HSE06 on r²SCAN geometries predicts that an O atom (bonded to 2 In and 1 Ga; 3.89 Å from the defect) at interstitial H (charge +1; as a hydroxyl; nearest metals In at 2.6 Å, In at 2.7 Å, Ga at 2.7 Å, In at 2.8 Å and In at 3.0 Å) in amorphous multicomponent oxide with In, Ga and Zn cations in a mole ratio of 2:1:2 (remark: such values missed their lab check; a learned potential made the glass; the sign means little, as η is near 1) has a ¹⁷O C_Q of 4.18 MHz.
LAK on r²SCAN geometries gives an O atom (bonded to 1 In and 2 Ga; 3.40 Å from the defect) at an O vacancy holding two H (charge +2; as one H on metal and a hydroxyl; the missing O was bonded to 3 Ga; nearest metals Ga at 1.9 Å, Ga at 1.9 Å, Ga at 3.1 Å, Ga at 3.8 Å and Ga at 3.9 Å) in amorphous In-Ga oxide (In:Ga = 1:5) (remark: such values missed their lab check; a learned potential made the glass) a ¹⁷O C_Q of 6.06 MHz.
r2SCAN meta-GGA predicts that an O atom (bonded to 1 In, 1 Ga and 2 Zn; 2.79 Å from the defect) at interstitial H (charge -1; as H on metal; nearest metals Zn at 1.7 Å, Zn at 2.0 Å, In at 2.4 Å, In at 2.8 Å and Ga at 3.6 Å) in amorphous multicomponent oxide with In, Ga and Zn cations in a mole ratio of 2:3:1 (remark: such values missed their lab check; a learned potential made the glass; usually not the lowest form at this charge; includes a lasting rearrangement of the glass) has a ¹⁷O C_Q of -2.16 MHz and an electric-field-gradient (EFG) asymmetry η of 0.64.
HSE06 on r²SCAN geometries gives an O atom (bonded to 4 In and 1 Zn; 3.61 Å from the defect) at interstitial H (charge -1; as a hydroxyl; nearest metals Ga at 2.3 Å, Zn at 2.4 Å, In at 2.7 Å, Zn at 2.8 Å and In at 2.9 Å) in amorphous multicomponent oxide with In, Ga and Zn cations in a mole ratio of 5:1:3 (remark: such values missed their lab check; a learned potential made the glass; it may ionize in a larger cell; metals trap two of the electrons, and in HSE06 such forms are almost never as stable as charge +1; includes a lasting rearrangement of the glass) a ¹⁷O C_Q of -1.47 MHz.
HSE06 on r²SCAN geometries gives an O atom (bonded to 3 In and 1 Ga at 1.86 to 2.39 Å) in amorphous oxide of In and Ga in the atomic ratio 2:1 (quenched sample no. 8, free of defects) (remark: such values missed their lab check; a learned potential made the glass) a ¹⁷O C_Q of 3.87 MHz.
HSE06 on r²SCAN geometries gives an O atom (bonded to 1 In and 2 Zn; 3.83 Å from the defect) at interstitial H (charge +1; as a hydroxyl; nearest metals Zn at 2.5 Å, Zn at 2.5 Å, Zn at 2.7 Å, Zn at 2.7 Å and In at 2.8 Å) in amorphous In-Zn oxide (In:Zn = 1:2) (remark: such values missed their lab check; a learned potential made the glass) a ¹⁷O C_Q of 4.51 MHz.
HSE06 on r²SCAN geometries predicts that an O atom (bonded to 3 Ga at 1.83 to 2.11 Å) in amorphous In-Ga-Zn oxide (In:Ga:Zn = 1:4:1) (defect-free, quenched sample 6) (remark: such values missed their lab check; a learned potential made the glass) has a ¹⁷O C_Q of 4.24 MHz.
LAK on r²SCAN geometries predicts that an O atom (of a hydroxyl; neighbours In at 2.22 Å (which has 6 O), In at 2.25 Å (6 O), In at 2.27 Å (6 O); H at 0.985 Å; 0.98 Å from the defect) at interstitial H (charge +1; as a hydroxyl; nearest metals In at 2.4 Å, In at 2.7 Å, In at 2.8 Å, In at 2.9 Å and In at 3.7 Å) in glassy In2O3 (remark: such values missed their lab check; a learned potential made the glass) has a ¹⁷O C_Q of -4.78 MHz and an electric-field-gradient (EFG) asymmetry η of 0.23.
r2SCAN meta-GGA gives an O atom (bonded to 1 In and 2 Zn; 2.44 Å from the defect) at interstitial H (charge +1; as a hydroxyl; nearest metals In at 2.6 Å, In at 2.6 Å, Zn at 2.7 Å, Zn at 2.7 Å and In at 3.0 Å) in amorphous multicomponent oxide with In, Ga and Zn cations in a mole ratio of 5:1:6 (remark: such values missed their lab check; a learned potential made the glass) a ¹⁷O C_Q of -2.49 MHz and an electric-field-gradient (EFG) asymmetry η of 0.77.
HSE06 on r²SCAN geometries gives an O atom (bonded to 3 Ga; 3.29 Å from the defect) at an O vacancy holding one H (charge -1; as H on metal; the missing O was bonded to 3 Ga; nearest metals Ga at 1.4 Å, Ga at 1.7 Å, Ga at 2.1 Å, Ga at 3.1 Å and Ga at 3.5 Å) in glassy Ga2O3 (remark: such values missed their lab check; a learned potential made the glass; metals trap two of the electrons) a ¹⁷O C_Q of 5.36 MHz.
HSE06 on r²SCAN geometries gives an O atom (bonded to 1 Ga and 3 Zn; 2.59 Å from the defect) at interstitial H (charge -1; as H on metal; nearest metals In at 1.8 Å, Zn at 1.9 Å, Zn at 2.5 Å, Zn at 3.0 Å and Zn at 3.0 Å) in amorphous multicomponent oxide with In, Ga and Zn cations in a mole ratio of 1:3:6 (remark: such values missed their lab check; a learned potential made the glass; usually not the lowest form at this charge) a ¹⁷O C_Q of 2.54 MHz.
r2SCAN meta-GGA predicts that an O atom (bonded to 4 In; to 2 In and 1 Ga without the defect; 2.53 Å from the defect) at interstitial H (charge -1; as H on metal; nearest metals Ga at 1.8 Å, In at 1.9 Å, In at 3.0 Å, In at 3.6 Å and In at 3.7 Å) in amorphous oxide of In and Ga in the atomic ratio 1:1 (remark: such values missed their lab check; a learned potential made the glass; usually not the lowest form at this charge; includes a lasting rearrangement of the glass; the sign means little, as η is near 1) has a ¹⁷O C_Q of -1.22 MHz and an electric-field-gradient (EFG) asymmetry η of 0.95.
r2SCAN meta-GGA predicts that an O atom (bonded to 1 Ga and 3 Zn at 1.88 to 2.01 Å) in amorphous Ga-Zn oxide (Ga:Zn = 1:5) (defect-free, quenched sample 3) (remark: such values missed their lab check; a learned potential made the glass) has a ¹⁷O C_Q of 1.49 MHz and an electric-field-gradient (EFG) asymmetry η of 0.59.
HSE06 on r²SCAN geometries predicts that an O atom (bonded to 1 In and 2 Ga at 1.96 to 2.11 Å) in amorphous multicomponent oxide with In, Ga and Zn cations in a mole ratio of 3:1:1 (quenched sample no. 8, free of defects) (remark: such values missed their lab check; a learned potential made the glass) has a ¹⁷O C_Q of 4.62 MHz.
LAK on r²SCAN geometries predicts that an O atom (bonded to 2 Ga and 2 Zn; 3.00 Å from the defect) at an O vacancy holding one H (charge +1; as H on metal; the missing O was bonded to 2 Ga and 1 Zn; nearest metals Ga at 1.8 Å, Zn at 2.0 Å, Ga at 2.8 Å, Zn at 3.3 Å and Ga at 3.5 Å) in amorphous multicomponent oxide with In, Ga and Zn cations in a mole ratio of 1:3:2 (remark: such values missed their lab check; a learned potential made the glass; includes a lasting rearrangement of the glass) has a ¹⁷O C_Q of 2.65 MHz.
HSE06 on r²SCAN geometries gives an O atom (bonded to 1 Ga and 3 Zn; 3.12 Å from the defect) at an O vacancy with one H 4.0 Å away (charge -1; as H on metal; the missing O was bonded to 1 Ga and 2 Zn; the metals nearest to the vacant site are Zn at 1.4 Å, Zn at 1.7 Å, Ga at 2.1 Å, Ga at 3.1 Å and Zn at 3.2 Å) in amorphous oxide of Ga and Zn in the atomic ratio 1:2 (remark: such values missed their lab check; a learned potential made the glass; metals trap two of the electrons, and in HSE06 such forms are almost never as stable as charge +1) a ¹⁷O C_Q of -2.81 MHz.